At the r2SCAN+rVV10 level, carbon at the germanium position (C_Ge) in ordered Sn0.125Ge0.125Si0.75 (Pmm2, no. 25) (site fraction 1/4) shows a calculated gap between the highest occupied and lowest unoccupied levels of 0.166 eV.